DFT results

According to r2SCAN, LaCoRuSi2 (I-4m2) has a reflectivity at 450 nm of 44 %, a reflectivity at 550 nm of 41 %, a reflectivity at 633 nm of 47 % and a reflectivity at 650 nm of 47 %.
At the r2SCAN level, LaIr12B6 (R-3m) shows an average atomic basin volume of lanthanum from Bader analysis of 20.3 Å³, an average atomic basin volume of iridium from Bader analysis of 15.6 Å³ and an average atomic basin volume of boron from Bader analysis of 6.5 Å³.
According to r2SCAN, YUPu2N4 (P2/m) has a volume per atom of 15.0 Å³/atom.
At the r2SCAN level, Cu5Zn (P-62m) shows a heat of formation of -0.05 eV per atom.
At the r2SCAN level, Ti2Zn2Sn (Cmmm) shows a heat of formation of -0.26 eV per atom.
According to HSE06, LiTl2IrCl6 (P-3m1) has a calculated Eg of 3.24 eV.
According to r2SCAN, Sc2ZrAl (I-4m2) has a worst-axis resistivity scaling figure of merit ρ0 × λ of 31.9 ×10⁻¹⁶ Ω m².
According to r²SCAN+rVV10, Au2BiSb2 (R-3m) has a volume per atom of 27.1 Å³/atom.
According to r2SCAN, SrAg8Zn4 (I4/mmm) has a bare plasma frequency ωpl of 6.13 eV, an RMS Fermi velocity of 8.77 ×10⁵ m/s, a product of resistivity and mean free path of 12.2 ×10⁻¹⁶ Ω m², a minimum unscreened plasma frequency of 6.09 eV, a maximum plasma frequency of 6.20 eV and a figure of merit ρλ along the optimal transport axis of 11.3 ×10⁻¹⁶ Ω m².
At the r²SCAN+U level, Li4Cu3MnO8 (R-3m) shows a magnitude of CQ(Mn) of 1.04 MHz and a highest zero-field quadrupole resonance frequency of the Mn nuclei of 0.313 MHz.
According to r²SCAN+rVV10, Rb4CdBr6 (R-3c) has a ratio of bulk modulus to shear modulus of 1.77, a speed of sound (longitudinal) of 2.73 km s⁻¹, a transverse speed of sound of 1.55 km s⁻¹, a vm of 1.72 km s⁻¹, a Debye characteristic temperature of 156 K and a theoretical minimum κL of 0.30 W m⁻¹ K⁻¹.
According to r2SCAN, ThSi2-type PuSi2 has a bulk elastic modulus of 97 GPa.
According to r²SCAN+rVV10, RbAgSe (P6_3/mmc) has a shear elastic modulus of 19.2 GPa, a Young's modulus of 48.3 GPa, a Poisson ratio (ν) of 0.26, a density of 5.23 g/cm3, a bulk modulus −V(∂P/∂V) of 29.4 GPa and a universal anisotropy of 0.61.
According to r2SCAN, SrCaY2S4 (P2/m) has a bulk elastic modulus of 76 GPa.
According to r2SCAN, MnPd6Pt5 (Cmmm) has a fractional change in magnetic moment per fractional change in volume of 0.81 and a bulk modulus −V(∂P/∂V) of 211 GPa.
According to r2SCAN, BaVSeS2 (Amm2) has a Curie point temperature of 362 K, a mean-field transition temperature TMF of 762 K, an asymptotic Curie temperature of 762 K and a bandwidth of the spin-wave dispersion of 684 meV.
At the r2SCAN level, Na2Mg2F7 (Fd-3m) shows an optical dielectric constant (real part, 633 nm) of 1.0 and an imaginary dielectric function ε2(633 nm) of 0.15.
According to HSE06, Ca2GeN2 (P4_2/mbc) has a calculated direct band gap of 0.07 eV, a calculated band gap including spin-orbit coupling of 0.07 eV and a calculated min. direct gap (incl. SOC) of 0.07 eV.
At the HSE06 level, CsRbAuAs (P2_1/m) shows a calculated direct band gap of 1.49 eV, a calculated band gap including spin-orbit coupling of 1.32 eV and a calculated min. direct gap (incl. SOC) of 1.42 eV.
At the r²SCAN+rVV10 shifted to the HSE06 gap level, In5Cl4F3 (C2/m) shows an index of refraction along b at a wavelength of 589 nm of 2.22, a principal index of refraction at λ = 589 nm with vibration direction 52° from c of 2.25 and an index of refraction at 589 nm along a principal axis tilted 11° from a of 2.36.
According to r²SCAN+rVV10, C4H6AgN3O5 (Pnma) has a ratio of bulk modulus to shear modulus of 4.79, a speed of sound (longitudinal) of 3.59 km s⁻¹, a transverse speed of sound of 1.45 km s⁻¹, a vm of 1.64 km s⁻¹, a Debye characteristic temperature of 231 K and a theoretical minimum κL of 0.80 W m⁻¹ K⁻¹.
At the r2SCAN level, La2Ni4GaSb3 (P-4m2) shows a mean interband ε″ (800–2500 nm) of 23.
According to r2SCAN, BaNi3Ag2 (P6/mmm) has a volume per atom of 17.8 Å³/atom.
At the r2SCAN level, CaRhPtGa2 (P4/nmm) shows a number of electrons in occupied 4p states per Ga atom of 2.2 and a DOS-weighted average of E − EF over occupied Ga 4p states of -3.26 eV.
According to r²SCAN+U+rVV10, CaMn2I6 (P-31m) has an energy above hull (E_hull) of 11 meV/atom, a density of 4.65 g/cm3 and a spin-orbit-corrected formation energy per atom of -1.152 eV per atom.
At the r2SCAN level, SrIrIn6 (Pmma) shows a worst-axis resistivity scaling figure of merit ρ0 × λ of 34.9 ×10⁻¹⁶ Ω m².
According to r2SCAN, CrAl5 (R-3c) has a heat of formation of -0.08 eV per atom.
According to r2SCAN, Mg3NiPd2Ga3 (P-62m) has a worst-axis resistivity scaling figure of merit ρ0 × λ of 13.4 ×10⁻¹⁶ Ω m².
At the r²SCAN+rVV10 level, C14H13ClCuN2O6 (P-1) shows an EFG Vzz (Cu) of -10.6 ×10²¹ V/m², a quadrupole asymmetry parameter for copper of 0.75, a magnitude of CQ(Cu) of 56.2 MHz, a highest zero-field quadrupole resonance frequency of the Cu nuclei of 30.6 MHz, an EFG Vzz (Cl) of 13.8 ×10²¹ V/m² and a quadrupole asymmetry parameter for chlorine of 0.18.
According to r2SCAN, Sc4Pt2AgGa (R-3m) has a reflectivity at 450 nm of 31 %, a reflectivity at 550 nm of 31 %, a reflectivity at 633 nm of 42 % and a reflectivity at 650 nm of 45 %.
At the r2SCAN level, LaAgTiO4 (P4/nmm) shows a basal-plane hole effective mass of 1.0 mₑ.
At the r2SCAN level, Y2TaRh4Ge3 (P-4m2) shows a mean interband ε″ (800–2500 nm) of 30.